r²SCAN molecular dynamics gives a primary knock-on carbon atom in silicon carbide (SiC) in F-43m (bonded to 4 Si, 184-atom cell at 0 K, kicked along [-0.2 -1 -0.57], 29° from pointing at a bonded neighbour, on a line that passes 0.9 Å from the Si atom 1.6 Å ahead, one trajectory after a recoil of 35.7 eV) an E_pot(t = 270.68 fs) − E_pot(perfect crystal) of 17.60 eV. r²SCAN molecular dynamics gives a primary knock-on gallium atom in gallium(III) nitride (GaN) in P63mc (wurtzite structure, bonded to 4 N, 192-atom cell at 0 K, kicked along [0.78 0.11 -0.89 -1], 52° from pointing at a bonded neighbour, on a line that passes 1.1 Å from the Ga atom 4.4 Å ahead, one trajectory after a recoil of 29.7 eV) an E_pot(t = 6.21 fs) − E_pot(perfect crystal) of 2.35 eV, an E_pot(t = 8.72 fs) − E_pot(perfect crystal) of 3.79 eV, an E_pot(t = 11.29 fs) − E_pot(perfect crystal) of 5.01 eV, an E_pot(t = 18.11 fs) − E_pot(perfect crystal) of 8.23 eV, an E_pot(t = 25.56 fs) − E_pot(perfect crystal) of 11.33 eV and an E_pot(t = 39.34 fs) − E_pot(perfect crystal) of 14.59 eV. HSE06 on r²SCAN geometries predicts that a recoiling F atom in AlF3 (α-AlF3 structure, bonded to 2 Al, 176-atom cell at 0 K, kicked along [0.86 0.14 -1 0.32], 29° from pointing at a bonded neighbour, on a line that passes 0.9 Å from the Al atom 1.6 Å ahead, one trajectory after a recoil of 29.7 eV) (remark: not checked against measurements) has a max. PE over trajectory frames (perfect lattice taken as zero) of 19.54 eV. r2SCAN meta-GGA predicts that a primary knock-on oxygen atom in silicon dioxide (SiO2) (α-quartz structure, bonded to 2 Si, 180-atom cell at 0 K, kicked about 3° off the line of one of its bonds, towards that neighbour, 3° from pointing at a bonded neighbour, 71° from the c axis, on a line that passes 0.1 Å from the Si atom 1.6 Å ahead, one trajectory after a recoil of 51.4 eV) (remark: not checked against measurements; the pseudopotentials are a few % off in the closest collision) has a max. PE over trajectory frames (perfect lattice taken as zero) of 38.45 eV. r²SCAN molecular dynamics gives a recoiling Sb atom in Sb2Te3 (tetradymite structure, bonded to 6 Te, 140-atom cell at 0 K, at r2SCAN+rVV10's lattice, kicked about 3° off the line of one of its bonds, towards that neighbour, 3° from pointing at a bonded neighbour, 54° from the c axis, on a line that passes 0.1 Å from the Te atom 3.0 Å ahead, one trajectory after a recoil of 14.3 eV) an E_pot(t = 78.21 fs) − E_pot(perfect crystal) of 7.12 eV, an E_pot(t = 115.29 fs) − E_pot(perfect crystal) of 6.28 eV, an E_pot(t = 172.8 fs) − E_pot(perfect crystal) of 8.71 eV, an E_pot(t = 255.3 fs) − E_pot(perfect crystal) of 10.26 eV, an E_pot(t = 382.8 fs) − E_pot(perfect crystal) of 8.43 eV and an E_pot(t = 577.8 fs) − E_pot(perfect crystal) of 7.12 eV. r²SCAN molecular dynamics predicts that a recoiling Hf atom in HfO2 (monoclinic baddeleyite structure, axes a < b < c, β = 99°, bonded to 7 O, 192-atom cell at 0 K, kicked along [0.39 -0.19 -1], 57° from pointing at a bonded neighbour, on a line that passes 1.2 Å from the O atom 3.5 Å ahead, one trajectory after a recoil of 42.8 eV) (remark: may be off, as a trajectory didn't conserve energy well) has an E_pot(t = 9.58 fs) − E_pot(perfect crystal) of 3.30 eV, an E_pot(t = 12.94 fs) − E_pot(perfect crystal) of 4.50 eV, an E_pot(t = 18.12 fs) − E_pot(perfect crystal) of 5.44 eV, an E_pot(t = 27.06 fs) − E_pot(perfect crystal) of 6.20 eV, an E_pot(t = 41.68 fs) − E_pot(perfect crystal) of 13.86 eV and an E_pot(t = 60.88 fs) − E_pot(perfect crystal) of 25.12 eV.